{"formula": "Cu2 O5 Y2", "sg": "P21212", "xc": "r²SCAN", "magnetic moment [Bohr magnetons per atom]": 0.0}